Formula & Space group & System & Method & Result \\
\hline
Li2PdO3 & C2/m & - & PBEsol+DMFT & largest lasting moment of a d shell in the paramagnet 0.000 μB; largest instantaneous moment of a d shell 1.103 μB \\
GeNb2GaSb2 & No. 115 & - & hybrid DFT (HSE06) & volume 18.8 Å³/atom \\
SrHfF6 & Fm-3m & on the lattice of CaHfF6 & hybrid DFT (HSE06) & calculated smallest direct gap 9.601 eV \\
HfMoNiSi2 & No. 119 & - & r2SCAN+SOC & calculated band gap 0.00 eV \\